Computed values

CuPd8Ge2 (Immm, orthorhombic), (001) surface plane, 11.5 Å film
functional: DFT (PBEsol)
work function: 5.0 eV

rhombohedral chromium trichloride (R-3, rhombohedral), 2D sheet, 2 layers
functional: HSE06 hybrid DFT
largest spin moment on one atom: 2.778 μB

Cr8Mo (I4/mmm, tetragonal), (101) surface plane, 10.8 Å film
functional: r2SCAN meta-GGA
work function: 4.0 eV

Au4ScCa3 (P4/mmm, tetragonal), substitutional Ga on the Au site (GaAu) (14-fold site), 1 in 16
functional: SG4
remark: doubtful
density of states within about 0.4 eV of the Fermi level: 0.580 states/eV per atom

Pt2SSe2Te (P2_1, monoclinic), 2D sheet, 2 layers
functional: mTASK
remark: doubtful
ionization energy: 5.7 eV

Hg3CdSeTe3 (R3m, rhombohedral), substitutional Br on the Te site (BrTe), 1 in 12
functional: DFT (PBEsol)
calculated gap between filled and empty levels: 0.000 eV

Sn5Ag (Cmmm, orthorhombic), (010) surface plane, 14.7 Å film
functional: DFT-LDA
work function: 4.3 eV

Cd3Mg3S5Se (Pm, monoclinic), neutral vacancy on the Cd sublattice (VCd) (next to 3 S and 1 Se), 24-atom cell
functional: r2SCAN meta-GGA
remark: doubtful: the moment doesn't fit the electron count, so bands are partly filled on this k-mesh
net spin moment of the cell: 1.778 μB
largest spin moment on one atom: 0.416 μB

Al3Ag4 (R3m, rhombohedral)
functional: SCAN+rVV10
remark: doubtful: it includes the strain energy of another functional's geometry
energy of formation: -0.1 eV/atom

InPt2U2 (P4_2/mnm, tetragonal), (100) surface plane, 14.8 Å film
functional: DFT (PBEsol)
remark: doubtful
spin polarisation near the Fermi level: 45.50 %

PtHfSi2 (Pmn2_1, orthorhombic), neutral Hf-on-Pt antisite defect (HfPt), 32-atom cell
functional: r2SCAN meta-GGA
density of states within about 0.4 eV of the Fermi level: 0.315 states/eV per atom

AgAl6 (R-3m), neutral Al interstitial, 28-atom cell
functional: r2SCAN meta-GGA
density of states within about 0.4 eV of the Fermi level: 0.317 states/eV per atom

Cu2RhIr4 (Immm, orthorhombic)
functional: r2SCAN meta-GGA
density of states within about 0.4 eV of the Fermi level: 0.977 states/eV per atom

LuYO3 (R3c, rhombohedral), neutral Y-on-Lu antisite defect (YLu), 30-atom cell
functional: DD-r2SCANH
calculated widest gap near the Fermi level: 7.169 eV
calculated gap between filled and empty levels: 7.169 eV

pseudobrookite-type TiSc2O5
functional: r2SCAN meta-GGA
calculated band gap: 3.6 eV

SnTiSi2O8 (Pmmm, orthorhombic)
functional: MACE-MPA-0 (machine-learned potential)
bulk modulus: 215 GPa

TiLi2TeO6 (R3, rhombohedral), substitutional Mn on the Li site (MnLi) (3-fold site), 1 in 8
functional: r2SCAN meta-GGA
substitution energy: 1.5 eV

AuLaBa2 (P4mm, tetragonal)
functional: HSEsol+SOC
density of states within about 0.2 eV of the Fermi level: 1.105 states/eV per atom
mean Fermi velocity: 3.057 10⁵ m/s

BiHgBaNa (F-43m, cubic), (110) surface plane, 14.1 Å film
functional: r2SCAN+SOC
calculated smallest direct gap: 0.577 eV

rocksalt sodium hydride, (001) surface plane, 11.9 Å film
functional: PET-OMAD-S (machine-learned potential)
surface energy: 0.2 J/m2

AcOBr (actinium oxybromide) (P4/nmm, tetragonal), neutral Ac interstitial (Ac(i)), 24-atom cell, from the pure elements
functional: DFT (PBEsol)
defect formation energy: 7.8 eV

BaSr3S4 (P4/mmm)
functional: RS-DDH
calculated widest gap near the Fermi level: 3.889 eV
calculated gap between filled and empty levels: 3.889 eV

SnCdGeO4 (Pmc2_1, orthorhombic), substitutional Al on the Ge site (AlGe), 1 in 4
functional: DFT (PBEsol)
lattice constant a: 3.223 Å
lattice constant b: 9.631 Å
lattice constant c: 6.008 Å
mean distance from the doped site to its 3 nearest neighbours: 1.825 Å
change in volume per atom: 1.884 %

NiSeO3 (nickel selenite) (Pnma, orthorhombic), (100) surface plane, 8.8 Å film
functional: DFT (PBEsol)
remark: not the ground state
surface energy: 0.6 J/m2

La6SiGe2Se3 (C2/m, monoclinic), neutral vacancy on the La sublattice (VLa) (next to 1 Ge, 3 Se and 2 Si), 36-atom cell
functional: HSE06 hybrid DFT
calculated gap between filled and empty levels: 0.000 eV

Sn3Y5 (P6_3/mcm, hexagonal), substitutional Sb on the Sn site (SbSn), 1 in 12
functional: HSE06 hybrid DFT
substitution energy: -0.7 eV

TaB2 (tantalum diboride) (P-3m1, trigonal), substitutional Al on the Ta site (AlTa), 1 in 18
functional: mBEEF
density of states within about 0.4 eV of the Fermi level: 0.307 states/eV per atom

RhLaAsF (P4/nmm, tetragonal), (101) surface plane, 10.9 Å film
functional: r2SCAN meta-GGA
surface energy: 1.1 J/m2

AlW2, slab cut parallel to the (11-20) plane, about 13 Å thick ({110} on the underlying cubic axes), with Ge for the outermost Al
functional: HSE06 hybrid DFT
calculated band gap: 0.0 eV

Sn4AgNi2 (R-3m, rhombohedral), substitutional Cu on the Ni site (CuNi), 1 in 8
functional: r2SCAN meta-GGA
density of states within about 0.4 eV of the Fermi level: 0.352 states/eV per atom

layered perovskite potassium tetrafluorozincate, neutral vacancy on the Zn sublattice (VZn), 35-atom cell
functional: r2SCAN meta-GGA
net spin moment of the cell: 2 μB
largest spin moment on one atom: 0.151 μB

NiSe4S2F2 (Cm)
functional: BEEF-vdW
mean electron mass: 1.18 m_e